Calculated properties

DFT (PBE) predicts that Al$_4$AsSb$_3$ (R3m) has a volume of 28.6 Å³/atom.
LAK gives rubidium cadmium fluoride (Pm-3m) an energy of formation of -2.87 eV/atom.
PBE+D3(BJ) gives Mo2S3Te (Imm2) a hole mass (harmonic mean over directions) of 0.826 m_e.
r2SCAN meta-GGA predicts that HgAl$_2$S$_4$ (P-42m) has a calculated band gap of 1.95 eV.